When a Cl atom (bonded to Si; Cl-Si 2.03 Å; one of 2 alike) of intact adsorbed Si2Cl6 on bare (001) surface of monoclinic HfO2 (adsorption density 0.95 nm⁻²) is calculated with r2SCAN ΔSCF on r2SCAN+rVV10 geometries (remark: not checked against measurements; the surface is metastable, as it has a lower form; at best metastable, as a reacted form is lower), the core-level Cl 2p3/2 binding-energy shift (relative to Cl bonded to Si in gaseous Si2Cl6) is -1.55 eV, the initial-state part of the Cl 2p3/2 shift (relative to Cl bonded to Si in gaseous Si2Cl6) is -0.47 eV and the final-state (screening) part of the Cl 2p3/2 shift (relative to Cl bonded to Si in gaseous Si2Cl6) is -1.08 eV. When a Cl atom (bonded to Al; one of 3 alike) of intact adsorbed AlCl3 on α-cristobalite SiO2(101) (Si-H density 4.9 nm⁻²) (adsorption density 0.61 nm⁻²) is calculated with PBEsol ΔSCF on r2SCAN+rVV10 geometries (remark: not checked against measurements), the core-level Cl 2p3/2 binding-energy shift (relative to Cl bonded to Al in gaseous AlCl3) is -2.04 eV. When a Cl atom (bonded to Ta) of intact adsorbed TaCl5 on pristine C54 TiSi2(001) (adsorption density 0.64 nm⁻²) is calculated with RPBE ΔSCF on r2SCAN+rVV10 geometries (remark: not checked against measurements; the thin slab distorts; the surface is metastable, as it has a lower form; at best metastable, as a reacted form is lower; a charge-transfer final state, so the main line may lie higher), the core-level Cl 2p3/2 binding-energy shift (relative to Cl bonded to Ta in gaseous TaCl5, a mean over 5 such atoms, after adding the adsorbate-free surface's work function) is -4.73 eV.